monoclinic NaAgCoO2 (sodium silver cobalt oxide) (space group C2/m, #12) by r²SCAN => magnetic moment per atom 0.00 μB/atom
orthorhombic Ba2CuCrF8 (barium copper chromium fluoride) (space group Fmmm, #69), +0.75% biaxial strain in the (100) plane by PBE => magnetic moment per atom 0.38 μB/atom
tetragonal MnFeCo3Ni3 intermetallic (space group P-4m2, #115), +3.6% biaxial strain in the (001) plane by SCAN => magnetic moment per atom 1.69 μB/atom
rhombohedral SmLa intermetallic (space group R-3m, #166), +1.5% uniaxial strain along [1-100], other dimensions held by PBE => magnetic moment per atom 3.32 μB/atom